Calculated properties

When Ag2S4O13 [C2, monoclinic] is calculated with HSE06, the computed electronic band gap is 5.1 eV. When Tl2VBr5 [Cmcm, orthorhombic] is calculated with r²SCAN+U+rVV10, the magnetic moment is 0.0 Bohr magnetons per atom. We ran r2SCAN on TlUF6 [R-3m, rhombohedral] and found that its cell volume per atom is 18 A^3/atom. When CsAc2CuSe4 [P21/m, monoclinic] is calculated with r²SCAN+rVV10, the cell volume per atom is 33 A^3/atom. We ran HSE06 on ilmenite-type TlSbO3 [R-3] and found that its computed electronic band gap is 3.3 eV. Experimentally, TiBr2 (P-3m1) has a formation enthalpy of -402 kJ/mol, or -1.39 eV/atom (298 K). When titanium dibromide [P-3m1, trigonal] is calculated with r²SCAN+U+rVV10, the enthalpy of formation is -1.5 eV atom⁻¹. We ran r2SCAN on Fe4Pt [I4/m] and found that its enthalpy of formation is -0.2 eV atom⁻¹. We ran r²SCAN+rVV10 on Ac2ZrSeS4 [Pmc21] and found that its cell volume per atom is 25 A^3/atom. We ran DD-r²SCANH on MgSO4 [Pnma] and found that its lowest direct band-to-band transition energy minus band gap in DD-r2SCANH is 0.06 eV. When cobalt tetrafluoride [Cmce, orthorhombic] is calculated with r²SCAN+U, the enthalpy of formation is -1.7 eV atom⁻¹. When Cs2TiS4 [C2/c, monoclinic] is calculated with r²SCAN+rVV10, the magnetic moment is 0.0 Bohr magnetons per atom. We ran r2SCAN on CeAl3C3 [P63/mmc, hexagonal] and found that its cell volume per atom is 13 A^3/atom. We ran r2SCAN on LaCoSb2 [P4/nmm, tetragonal] (remark: the magnetic order is undecided) and found that its magnitude of the spin polarisation of the Fermi-level density of states is 0.0 %. When Mg5N2TeCl2 [I4/mmm, tetragonal] is calculated with r²SCAN+rVV10, the magnetic moment is 0.0 Bohr magnetons per atom. We ran PBE on BHS [P213, cubic] and found that its computed electronic band gap is 3.5 eV. When Ti6Ag2Zn [I4/mmm] (no spin) is calculated with r2SCAN, the cell volume per atom is 17 A^3/atom.